DFT results

According to HSE06, an As atom (bonded to 1 H at 1.52 Å, 1 Ga at 2.49 Å, 1 Al at 2.57 Å and 1 In at 2.79 Å; 1.0 Å into the In0.5Ga0.5As from the interface) in a stack of Al2O3 on As-terminated In0.5Ga0.5As(001) (remark: one small model of the interface; the alloy is an ordered stand-in) has an intrinsic-atomic-orbital (IAO) charge of As (ground state) of -0.11 e.
At the r2SCAN+rVV10//rev-vdW-DF2 level, orthorhombic ruthenium diboride (remark: not checked against measurements; has imaginary modes) shows a harmonic free energy of formation at 200 °C of -0.326 eV/atom, a harmonic free energy of formation at 300 °C of -0.327 eV/atom and a harmonic free energy of formation at 400 °C of -0.329 eV/atom.
At the ωB97M-V//ωB97X-D3(BJ) level, the gas-phase dissociation 4-FC6H4NH2⁺ → C6H5FN⁺ (SMILES [NH]c1ccc(F)cc1) + H (parent molecule: 4-fluoroaniline) (remark: not checked against measurements) shows a dissociation energy at 0 K of 4.10 eV.
According to r2SCAN+rVV10, AlMe3 adsorbed on hydroxylated α-Al2O3(1-102), with 4.1 terminal OH and 4.1 bridging OH per nm² (coverage 0.82 per nm², intact) (remark: not checked against measurements; counts from the monomer, though the vapour can be largely dimers; at best metastable, as a reacted form is lower in r2SCAN+rVV10) has an adsorption energy (negative if bound) of -1.87 eV.
According to ωB97M-V//PBE0-D3(BJ), the gas-phase reaction RuCpMe(CO)2 → RuCpMe(CO) + CO (remark: this method missed its lab check) has a bond dissociation enthalpy at 298 K of 193.3 kJ/mol, a Gibbs energy of reaction at 298 K and 1 bar of 143 kJ/mol, a Gibbs energy of reaction at 500 K and 1 bar of 109 kJ/mol and a Gibbs energy of reaction at 700 K and 1 bar of 75 kJ/mol.
At the rev-vdW-DF2//r2SCAN+rVV10 level, tetrakis(dimethylamido)hafnium adsorbed on a full inhibitor layer of aniline (bound by aniline + OH* → C6H6N* + H2O; 2.3 per nm²) on hydroxylated ZrO2(-111) in the monoclinic phase, with 4.5 bridging OH/nm² (1.33 nm² surface unit cell) (remark: not checked against measurements; it binds more strongly between the inhibitors) shows a molecular adsorption energy (negative if bound) of -0.83 eV.
At the r2SCAN+rVV10//rev-vdW-DF2 level, Ta(CH3O)(NH3) on N-terminated ε-TaN(10-11) (remark: the same calculation in rev-vdW-DF2 missed its lab check) shows a formation energy (against Ta(s), CH4(g), H2O(g), NH3(g) and H2(g)) of -1.36 eV.
According to rev-vdW-DF2//r2SCAN+rVV10, a full inhibitor layer of FC6H4NH2 (bound by FC6H4NH2 → C6H5NF* + ½ H2) on clean (111) facet of Cu (1.48 nm² supercell, coverage of 5.4 molecules/nm²) (remark: r2SCAN+rVV10 missed its lab check on layers' densities and losses; the full layer is unfavourable at 200 °C and 100 Pa) has a mean reaction energy per molecule of -0.09 eV and a reaction energy of putting back the most weakly held molecule of 0.15 eV.
At the r2SCAN+rVV10//rev-vdW-DF2 level, the surface reaction CHCCC_ads → CHC_ads + C2_ads over Mo(321) (remark: not checked against measurements) shows a reaction energy (each species adsorbed separately) of -0.92 eV.
At the r2SCAN + Landauer transport level, the Σ19 (116)[1-10] symmetric tilt grain boundary in fcc Rh (remark: this method missed its lab check; may depend on the cell's size; may include another fault beside the boundary) shows a specific resistance of 0.453 fΩ m², a mean electron reflection probability of 51.8 % and a Landauer conductance per area of 1.144 ×10¹⁵ S/m².
At the r2SCAN ΔSCF on r2SCAN+rVV10 geometries level, a C atom (in C11H13Hf; bonded to H, 2 C and Hf; one of 10 alike) of reacted HfCp2Me2 (split into C11H13ClHf (with Cl from the slab, with no bond to the surface) and CH3 (on Si)) on dimerized Si(100) (2×1) with a monolayer of Cl, one on each dimer atom (surface coverage 0.85 nm⁻²) (remark: not checked against measurements; other products may be lower) shows a core-level C 1s binding-energy shift (relative to C bonded to H, 2 C and Hf in gaseous HfCp2Me2) of -0.45 eV, an initial-state part of the C 1s shift (relative to C bonded to H, 2 C and Hf in gaseous HfCp2Me2) of 0.45 eV and a final-state (screening) part of the C 1s shift (relative to C bonded to H, 2 C and Hf in gaseous HfCp2Me2) of -0.90 eV.
According to RPBE//rev-vdW-DF2, the surface reaction Al(C2H5)3Cl_ads → Al(C2H5)2Cl_ads + C2H5_ads at the Al/Rh-terminated (110) surface of RhAl has an activation barrier from the adsorbed reactant of 0.37 eV.
At the PBE0-D3(BJ)/SMD//B3LYP-D4 level, the aqueous cleavage of the Zn-O bond of Zn(OH)(H2O)2-OGa(OH)2(H2O) (a cluster model of an oxide of In, Ga, Zn or Sn, such as IGZO or ITO) by F⁻ (3 additional explicit water molecules, 1 M etchant, pathway in which the metal first binds the incoming group) (remark: this method missed its lab check; the change with temperature is unreliable; the metal has fewer neighbors than in many solids, so may react far more easily than its film; the metal may hold too few waters; ωB97M-V's barriers on metals are below measured ones; forms with a further bridge, which can be much lower, were left out) shows a log10 of the Eyring rate per bond in s⁻¹ (80 °C, 1 mol/L of etchant) of 6.9.
According to r²SCAN, an In atom (bonded to 5 O and 1 H; to 5 O without the defect; 1.92 Å from the defect) at interstitial H (charge -1; as H on metal; nearest metals Ga at 1.6 Å, In at 1.9 Å, Ga at 2.7 Å, In at 2.9 Å and Ga at 3.0 Å) in amorphous In-Ga oxide (In:Ga = 1:1) (remark: not checked against measurements; a learned potential made the glass; usually not the lowest form at this charge; without the cell's charged background, about 0.2 eV higher per unit of positive charge; with the core hole its sign may differ) has an initial-state In 1s binding-energy shift (relative to its element's mean in the defect-free film) of 0.21 eV and an initial-state In 1s binding-energy shift (relative to the same atom without the defect) of -0.12 eV.
At the RPBE ΔSCF on r2SCAN+rVV10 geometries level, an N atom (in H9NSi3; bonded to 3 Si, and to Ti of the surface) of reacted trisilylamine (rearranged) on clean TiN(100) slab (surface coverage 0.86 nm⁻²) (remark: its lab check passed, but had no case like this; other products may be lower) shows a core-level N 1s binding energy (from the Fermi level, calibrated to one measured line) of 398.12 eV and a core-level N 1s binding-energy shift (relative to the substrate's own line) of 0.90 eV.
According to r2SCAN on r2SCAN+rVV10 geometries, a surface Ru atom (bonded to 9 Ru, and to W of the adsorbate; 0.1 Å above the adsorbate-free surface's top heavy atom) beside the adsorbed product of the step WCl5 → WCl4* + Cl* on bare Ru(0001) (coverage 0.99 per nm²) (remark: the product may have lower forms) has a Bader charge of Ru (ground state) of -0.18 e and a Bader charge of Ru (with the core hole, counting its charge) of -0.48 e.
At the r²SCAN level, a threefold-coordinated N with a dangling bond (bonded to three Ga) near Si3N4/GaN interfaces on polar GaN faces (0.9 Å into the GaN from interface 2, the N face, (000-1), of GaN against Si3N4, total charge 0, reaction: N• + H2 → N-H + H) (remark: one path at one site in one model; the released atom ends up bonded, not free; the start is hardly a minimum; only H's modes are counted; not checked against measurements) shows a zero-point correction to the forward barrier (with hydrogen) of -0.041 eV, a zero-point correction to the forward barrier (with deuterium) of -0.029 eV, a zero-point correction to the reverse barrier (with hydrogen) of -0.140 eV, a zero-point correction to the reverse barrier (with deuterium) of -0.099 eV, a zero-point correction to the reaction energy (with hydrogen) of 0.099 eV and a zero-point correction to the reaction energy (with deuterium) of 0.070 eV.
At the HSE06 on r2SCAN+rVV10 geometries level, Hf0.5Zr0.5O2:Y (Pca2₁, 6.25% cation-site substitution, 1.56% of O sites vacant for charge balance) (epitaxially strained to the (111) plane of the polar phase at +1% biaxial strain, in its own lowest-energy orientation, single Hf15Zr15Y2O63 SQS) (remark: not checked against measurements) shows an energy relative to the polar Pca21 film of 0.0 meV per formula unit.
According to rev-vdW-DF2, the reaction SiIN(CH3)2* → SiN(CH3)2* + I* on Si-terminated tetragonal WSi2(112) (remark: this method missed its lab check) has an activation barrier from the adsorbed reactant of 0.09 eV.
At the r²SCAN level, cubic gallium arsenide (GaAs) in F-43m, #216 (compression ∥ [111], all other σ_ij = 0) (remark: not checked against measurements; approximate; only a few wavevectors were tested) shows a true stress at the first instability (an elastic one) of 24.9 GPa and an engineering compressive strain at the first instability of 19.9 %.
At the r2SCAN with semicore states level, an In atom (bonded to 6 O at 2.12 to 2.26 Å) in amorphous In-Ga-Zn oxide (In:Ga:Zn = 2:3:1) (defect-free, quenched sample 2) (remark: such values missed their lab check, which had only other elements; a learned potential made the glass) shows a quadrupole coupling C_Q of ¹¹⁵In of 124 MHz.
At the scalar-relativistic MP2 level, an isolated neutral Kr–In atom pair (lowest-energy state found, separate α and β spatial orbitals) (remark: unlike r2SCAN's) shows a net number of unpaired spins (0.6 Å apart) of 1.
At the r2SCAN on HSE06 geometries level, an interstitial oxygen atom neighboring an interstitial oxygen atom (O_i–O_i) in 4H-silicon carbide in P63mc, #186 (4H polytype, charge +1, spin 1/2, about Cs symmetry, nucleus: Si with 2 O at 1.58 to 1.70 Å and 2 C at 1.78 Å, 2.61 Å from the atom with the most spin) (remark: this charge is never the stable one) shows a net spin on the atom (in its Voronoi cell) of 0.019 electrons.
According to r2SCAN+rVV10, one He atom in AlN glass (min.-energy site, 1 cell, d(center–nearest atom) = 2.47 Å in pristine glass, min. contact d(He···Al) = 2.49 Å) (remark: not checked against measurements; a learned potential made the glass) has a solution energy (from the free gas, negative if bound) of 0.25 eV and a zero-point correction to the solution energy of 0.05 eV.